Q: What does r2SCAN+rVV10 give for SrIn2P2 [P2_1/m, no. 11]?
A: The K/μ is 1.56, the compressional wave velocity is 4.31 km s⁻¹, the sound velocity vT (shear mode) is 2.54 km s⁻¹, the Debye velocity is 2.81 km s⁻¹, the Debye characteristic temperature is 283 K and the κL,min is 0.60 W/m·K.

Task: estimate the r2SCAN+rVV10 result for SrSn2Cl6·5H2O [C2/c, no. 15].
Answer: K/μ 1.92, compressional wave velocity 3.47 km s⁻¹, sound velocity vT (shear mode) 1.92 km s⁻¹, Debye velocity 2.14 km s⁻¹, Debye characteristic temperature 260 K and κL,min 0.68 W/m·K

Q: What does r2SCAN meta-GGA give for Ca2SF2 [P-3m1, no. 164]?
A: The K/μ is 1.70, the compressional wave velocity is 6.71 km s⁻¹, the sound velocity vT (shear mode) is 3.86 km s⁻¹, the Debye velocity is 4.28 km s⁻¹, the Debye characteristic temperature is 493 K and the κL,min is 1.2 W/m·K.

Q: What does r2SCAN meta-GGA give for Ti2PtCu2AuZn2 [P-4m2, no. 115] (remark: metallic, and in good metals electrons carry most of the heat)?
A: The K/μ is 4.93, the compressional wave velocity is 4.35 km s⁻¹, the sound velocity vT (shear mode) is 1.74 km s⁻¹, the Debye velocity is 1.97 km s⁻¹, the Debye characteristic temperature is 241 K and the κL,min is 0.74 W/m·K.

Task: estimate the r2SCAN meta-GGA result for BaSr2Pd9 [R-3m, no. 166] (remark: metallic, and in good metals electrons carry most of the heat).
Answer: K/μ 2.95, compressional wave velocity 4.05 km s⁻¹, sound velocity vT (shear mode) 1.96 km s⁻¹, Debye velocity 2.20 km s⁻¹, Debye characteristic temperature 242 K and κL,min 0.61 W/m·K

Q: What does r2SCAN+rVV10 give for Ba2Bi4Sb [I4/mmm, no. 139] (remark: metallic, and in good metals electrons carry most of the heat)?
A: The K/μ is 2.49, the compressional wave velocity is 2.77 km s⁻¹, the sound velocity vT (shear mode) is 1.42 km s⁻¹, the Debye velocity is 1.59 km s⁻¹, the Debye characteristic temperature is 143 K and the κL,min is 0.28 W/m·K.

Q: What does r2SCAN meta-GGA give for ZrPd5Sn [P4/mmm, no. 123] (remark: metallic, and in good metals electrons carry most of the heat)?
A: The K/μ is 2.83, the compressional wave velocity is 4.73 km s⁻¹, the sound velocity vT (shear mode) is 2.32 km s⁻¹, the Debye velocity is 2.60 km s⁻¹, the Debye characteristic temperature is 299 K and the κL,min is 0.78 W/m·K.

Task: estimate the r2SCAN meta-GGA result for zinc-blende gallium phosphide.
Answer: K/μ 1.51, compressional wave velocity 6.32 km s⁻¹, sound velocity vT (shear mode) 3.75 km s⁻¹, Debye velocity 4.15 km s⁻¹, Debye characteristic temperature 453 K and κL,min 1.0 W/m·K
In experiments on it, the longitudinal speed of sound is 6.3 km/s, the transverse speed of sound is 3.75 km/s and the Debye temperature is 456 K (zincblende).

Task: estimate the r2SCAN+rVV10 result for AgMn2GeTe4 [I-42m, no. 121].
Answer: K/μ 3.98, compressional wave velocity 3.25 km s⁻¹, sound velocity vT (shear mode) 1.41 km s⁻¹, Debye velocity 1.59 km s⁻¹, Debye characteristic temperature 150 K and κL,min 0.34 W/m·K

Task: estimate the r2SCAN+rVV10 result for spinel Y2CdS4 [Fd-3m].
Answer: K/μ 3.00, compressional wave velocity 5.06 km s⁻¹, sound velocity vT (shear mode) 2.43 km s⁻¹, Debye velocity 2.73 km s⁻¹, Debye characteristic temperature 278 K and κL,min 0.64 W/m·K

Task: estimate the r2SCAN meta-GGA result for CsSbBrF3 [P-1, no. 2].
Answer: K/μ 2.20, compressional wave velocity 2.38 km s⁻¹, sound velocity vT (shear mode) 1.27 km s⁻¹, Debye velocity 1.42 km s⁻¹, Debye characteristic temperature 144 K and κL,min 0.32 W/m·K

Q: What does r2SCAN meta-GGA give for Ag2Nb4O7(SeO3)4 [P-1, no. 2]?
A: The K/μ is 1.90, the compressional wave velocity is 4.77 km s⁻¹, the sound velocity vT (shear mode) is 2.66 km s⁻¹, the Debye velocity is 2.96 km s⁻¹, the Debye characteristic temperature is 361 K and the κL,min is 0.94 W/m·K.

Task: estimate the r2SCAN meta-GGA result for Ca2MnPd3Sb4 [P-4m2, no. 115] (remark: metallic, and in good metals electrons carry most of the heat).
Answer: K/μ 4.73, compressional wave velocity 3.84 km s⁻¹, sound velocity vT (shear mode) 1.56 km s⁻¹, Debye velocity 1.77 km s⁻¹, Debye characteristic temperature 186 K and κL,min 0.48 W/m·K

Q: What does r2SCAN meta-GGA give for Ti4Zn5 [I4/mmm, no. 139] (remark: metallic, and in good metals electrons carry most of the heat)?
A: The K/μ is 2.05, the compressional wave velocity is 5.40 km s⁻¹, the sound velocity vT (shear mode) is 2.93 km s⁻¹, the Debye velocity is 3.27 km s⁻¹, the Debye characteristic temperature is 392 K and the κL,min is 1.0 W/m·K.

Q: What does r2SCAN meta-GGA give for CaMoO4 (calcium molybdate) [I4_1/amd, no. 141]?
A: The K/μ is 2.70, the compressional wave velocity is 5.65 km s⁻¹, the sound velocity vT (shear mode) is 2.81 km s⁻¹, the Debye velocity is 3.16 km s⁻¹, the Debye characteristic temperature is 382 K and the κL,min is 1.0 W/m·K.
Measurements on CaMoO4 (I41/a) find a longitudinal speed of sound of 5.634 km/s (293 K, Hill average from single-crystal elastic constants), a transverse speed of sound of 3.06 km/s (293 K, Hill average from single-crystal elastic constants) and a Debye temperature of 432.8 K (298 K, from elastic constants, Hill average from single-crystal elastic constants, ultrasonic pulse).

Task: estimate the r2SCAN meta-GGA result for Cu3SiSe2S2 [C2, no. 5] (remark: metallic, and in good metals electrons carry most of the heat).
Answer: K/μ 2.74, compressional wave velocity 5.02 km s⁻¹, sound velocity vT (shear mode) 2.49 km s⁻¹, Debye velocity 2.79 km s⁻¹, Debye characteristic temperature 312 K and κL,min 0.78 W/m·K